| compound | space group | case | method | remark | result |
|---|---|---|---|---|---|
| orthorhombic CaCoC$_2$ | Amm2 | - | r²SCAN | - | field gradient Vzz (Ca) -1.84 ×10²¹ V/m²; field gradient's asymmetry (Ca) 0.01; quadrupole coupling size (Ca) 1.81 MHz; highest NQR line (Ca) 0.389 MHz; field gradient Vzz (Co) 8.47 ×10²¹ V/m²; field gradient's asymmetry (Co) 0.93 |
| PtSe4 | P21/c | - | r2SCAN+rVV10 | - | lowest plasmon 4.88 eV; width of clear window above plasmon 0.00 eV |
| orthorhombic SrSeO$_4$ | Cmcm | at T = 300 K | r²SCAN | - | frequency below which heat is carried (50%) 55 cm-1 |
| TiN(001) on W-terminated W$_2$B(001) | - | - | r2SCAN+rVV10 | - | contact angle 50 degrees |
| tetragonal ZrAu$_2$ | I4/mmm | - | r²SCAN | - | Neel temperature 73 K; Curie Weiss temperature 112 K |
| monoclinic SrBiCuSe$_3$ | P2$_1$/m | - | r2SCAN + spin-orbit coupling | The undoped crystal's own electrons and holes change the coefficient by 10 μV/K or more up to 10¹⁸ per cm³ at 300 K, up to 10¹⁹ at 600 K and up to 10²⁰ at 900 K, and the second set's often at heavier doping and lower temperature too. Those values, of which some even have their sign reversed, hang on the gap, and on giving electrons and holes the same relaxation time. r2SCAN usually makes a gap too narrow. HSE06 gives these bands a gap of 0.93 eV | undoped Seebeck coefficient (third, 300 K) -93 μV/K |
| tetragonal Cd$_5$OS$_4$ | I-4m2 | point defect Li$_{\mathrm{Cd}}$, crystallographic site 4e, x/a = 0, y/b = 0, z/c = 0.22 | DD-RSH-CAM | further charges may be stable | transition level above valence band (0/-1) 1.41 eV; transition level below conduction band (0/-1) 0.86 eV |
| rhombohedral LaAlO$_3$ | - | (V$_{\mathrm{Al}}$–N$_{\mathrm{O}}$) defect complex | r²SCAN | N_O–v_Al(+5) may not be converged; the host may rearrange around N_O–v_Al(+4) | transition level above valence band (+5/+4) -0.09 eV |